Simulation summary

Formula	Symmetry	Case	Method	Remark	Phonon thermal conductivity at 200 K [W m-1 K-1]	Phonon thermal conductivity at 400 K [W m-1 K-1]	Phonon thermal conductivity at 600 K [W m-1 K-1]
alpha-Ga2O3	R-3c, No. 167	Al_i, q = +3, defect density 1×10²⁰ cm⁻³, without phonon-carrier scattering, orientational average	HSE06 (partly with r2SCAN force constants) + T-matrix and Boltzmann transport	the same calculation in r2SCAN missed its lab check on dopants that give free carriers; the defect's scattering is probably a little low	16.0	8.51	6.01